First-principles data

Calculations on the band of the Si-O stretch of O bonded to Hf and Si (mixed with the Hf-O stretch of O bonded to Hf and Si; one mode per cell) at the reacting site before the step O-HfBr3* + H2S → O-HfBr2(SH)* + HBr (earlier: HfBr4 binds at O-H and loses Br as HBr) on α-cristobalite SiO2(101) with a single-silanol density of 4.9 nm⁻² (1.6 nm² surface cell) with GGA-PBEsol (remark: not checked against measurements) yield an infrared intensity (per cell, field normal to the surface) of 350 km/mol.

With GGA-PBEsol, we obtain for the band of the symmetric C-H stretch of CH3 bonded to C (mixed with the antisymmetric C-H stretch of CH3 bonded to O; 2 modes per cell) at the reacting site after the step Si-H* + Hf(MeCp)2Me(OMe) → Si-Hf(MeCp)2(OMe)* + CH4 on H–Si(100)(2×1) with one Si–H bond per dimer atom (1.2 nm² surface cell) (remark: not checked against measurements; the product may have lower forms; rough, from few k-points) an infrared intensity (per cell, summed over both in-plane directions) of 24 km/mol.

With rev-vdW-DF2, we obtain for the band of the bend of CH bonded to two C and Ru (mixed with the C-C stretch of CH bonded to two C and Ru; the highest in wavenumber of 6 such; 2 modes per cell) at the reacting site after the step RuCp2 → C10H9Ru* + H* (RuCp2 dissociates at a C-H bond of a ring) on Ru(0001) (clean) (1.0 nm² surface cell) (remark: not checked against measurements; the product may have lower forms) an infrared intensity (per cell, field normal to the surface) of 0.4 km/mol.

With rev-vdW-DF2, we obtain for the band of the C-C stretch of CH bonded to two C (mixed with the Si-C stretch of C bonded to two C and Si; bend of CH bonded to two C; the 3rd highest in wavenumber of 3 such; one mode per cell) at the reacting site after the step O-H* + SiPh(OMe)3 → O-SiPh(OMe)2* + MeOH on hydroxylated α-Al2O3(0001), with 15.3 bridging OH per nm² (1.4 nm² cell) (remark: not checked against measurements; the product may have lower forms) an infrared intensity (per cell, field normal to the surface) of 6.9 km/mol.

Calculations on the band of the symmetric N-H stretch of weakly hydrogen-bonded NH2 bonded to Si (4 modes per cell) at the reacting site before the step N-H* + HfCl4 → N-HfCl3* + HCl on β-Si3N4(0001) surface terminated with 6.0 NH2 and 6.0 NH per nm² (1.5 nm² surface cell) with rev-vdW-DF2 (remark: not checked against measurements) yield an infrared intensity (per cell, field normal to the surface) of 0.2 km/mol.

With r2SCAN+rVV10, we obtain for the band of the torsion of OH bonded to Hf (mixed with the motion of the slab's own bonds; one mode per cell) at the reacting site before the step O-H* + SiCl4 → O-SiCl3* + HCl on hydroxylated monoclinic HfO2(-111), with 2.3 terminal OH and 2.3 bridging OH per nm² (1.3 nm² cell) (remark: not checked against measurements; less sure, as it couples to atoms that were held) an infrared intensity (per cell, field normal to the surface) of 21 km/mol.

Calculations on the band of the rock of CH3 bonded to Si (mixed with the antisymmetric Si-C stretch of CH3 bonded to Si; bend of OH bonded to two Zr; the 3rd highest in wavenumber of 3 such; 2 modes per cell) at the reacting site after the step O-H* + SiMe3(NMe2) → O-SiMe3* + HNMe2 on hydroxylated monoclinic ZrO2(001) slab carrying 7.5 bridging OH groups per square nanometer (1.1 nm² surface cell) with GGA-PBEsol (remark: not checked against measurements; the product may have lower forms; rough, from few k-points) yield an infrared intensity (per cell, summed over both in-plane directions) of 220 km/mol.

Calculations on the band of the rock of CH3 bonded to In and Mo (mixed with the Mo-C stretch of CH3 bonded to In and Mo; the lower in wavenumber of 2 such; one mode per cell) at the reacting site after the step InMe3 → InMe2* + Me* on bare Mo(110) (1.1 nm² cell) with rev-vdW-DF2 (remark: not checked against measurements; the product may have lower forms) yield an infrared intensity (per cell, field normal to the surface) of 2.2 km/mol.

Calculations on the band of the Hf-Cl stretch of Cl bonded to Hf (the higher in wavenumber of 2 such; one mode per cell) at the reacting site after the step S-H* + HfCl4 → S-HfCl3* + HCl on fully passivated Ge(100)-2×1 with one SH on each dimer atom along one side of the row and one H on each along the other (1.3 nm² surface cell) with rev-vdW-DF2 (remark: not checked against measurements; the product may have lower forms) yield an infrared intensity (per cell, field normal to the surface) of 39 km/mol.

Calculations on the band of the bend of OH bonded to Ga (the lower in wavenumber of 2 such; one mode per cell) at the reacting site after the step O-H* + AlMe3 → O-AlMe2* + CH4 on amorphous InGaZnO4 surface with 6.9 OH groups per nm² (1.2 nm² surface cell) with GGA-PBEsol (remark: not checked against measurements; one small patch, and a learned potential made the glass; the product may have lower forms) yield an infrared intensity (per cell, field normal to the surface) of 22 km/mol.

Calculations on the band of the antisymmetric deformation of CH3 bonded to C (mixed with the bend of CH bonded to two C and Pt; one mode per cell) at the reacting site after the step Pt(MeCp)Me3 → Pt(MeCp)Me2* + Me* on Ir(111) (clean) (1.0 nm² surface cell) with rev-vdW-DF2 (remark: not checked against measurements; other bonds also changed, which the equation doesn't show; the product may have lower forms) yield an infrared intensity (per cell, field normal to the surface) of 0.0 km/mol.